{"compound": "alpha-Al2O3", "space_group": "R-3c", "system": "F on O's site next to a vacancy of O, charge 0, spin 1/2, about C1 symmetry, nucleus: Al with 4 O at 1.84 to 1.97 Å and 1 F at 2.07 Å, 2.62 Å from the atom with the most spin", "method": "DD-PBE0 on HSE06 geometries", "remark": "the isotropic part lacks core polarization", "a_iso(²⁷Al) [MHz]": 714, "axial hyperfine coupling constant b of ²⁷Al with A∥ = a + 2b [MHz]": 25.4}
{"compound": "monoclinic (P21/c) Hf0.5Zr0.5O2 with Ce on 12.5% of the cation sites", "system": "clamped to the polar phase's (001) plane at 0% biaxial strain, in its own lowest orientation, one quasi-random Hf14Zr14Ce4O64 cell", "method": "r²SCAN+rVV10", "monoclinic angle β [degrees]": 98.3, "unit-cell volume per cation site [Å3]": 35.36, "mean biaxial stress (tension positive) [GPa]": -1.1}
{"compound": "gas-phase reaction SnH3(NEt2) → SnH2(NEt2) + H", "method": "a collision-limit estimate on ωB97M-V//PBE0-D3(BJ)", "remark": "not checked against measurements", "maximum possible log10 k∞ at 200 °C, k∞ in s⁻¹": -16.4, "maximum possible log10 k∞ at 300 °C, k∞ in s⁻¹": -10.6, "maximum possible log10 k∞ at 400 °C, k∞ in s⁻¹": -6.5}
{"compound": "clean (110)-oriented RuAl surface", "system": "Ru atom (bonded to 6 C, and to 2 Al and 2 Ru of the surface) of intact adsorbed (2,4-dimethylpentadienyl)(ethylcyclopentadienyl)ruthenium, coverage 1.00 per nm²", "method": "r²SCAN ΔSCF on r²SCAN+rVV10 geometries", "remark": "its lab check passed, but had no case like this; partly dissociated, with a bond stretched by over 18%; less sure for a transition metal in a compound", "ΔBE(Ru 3d5/2) vs. the substrate peak [eV]": 0.88, "Ru 3d5/2 XPS shift due to initial-state effects, measured from the substrate's own peak [eV]": 0.67, "final-state component of the Ru 3d5/2 CLS (referenced to the substrate line) [eV]": 0.21}
{"compound": "the reaction HF* + O* → OH* + F* on Si-terminated tetragonal WSi2(112)", "method": "harmonic transition-state theory on r²SCAN+rVV10//rev-vdW-DF2", "remark": "the same calculation in rev-vdW-DF2 missed its lab check on barriers; the saddle is mainly another motion than the bond's breaking", "common logarithm of the rate constant of the back reaction in s⁻¹ per site, at 300 °C and unit coverages": -4.2}
{"compound": "Cu3Ba2P4", "space_group": "#72", "system": "r2SCAN structure, axes c < a < b", "method": "LAK + Boltzmann transport with a constant mean free path", "remark": "the same calculation in r2SCAN missed its lab check", "apparent carrier conc. n_Hall at 295 K (from magnitude of avg. RH) [×10²² cm⁻³]": 0.621, "ratio of Hall mobility to mean free path (in nm) at 295 K [cm²/(V s)]": 3.36}
{"compound": "first intermediate in the aqueous cleavage of the Si-O bond of SiF2-O in the ring SiF2O(SiH2O)4 (a cluster model of SiO2) by HF2⁻", "system": "3 further explicit waters, etchant at 1 mol/L, associative path; at this point: adduct", "method": "B3LYP-D4/C-PCM", "Si-O bond distance (bond to the leaving group) [Å]": 1.674}
{"compound": "gas-phase reaction As(OtBu)3 → As(OtBu)2 + OtBu", "method": "CCSD(T)//PBE0-D3(BJ)", "remark": "not checked against measurements", "BDE_298 [kJ/mol]": 330.8}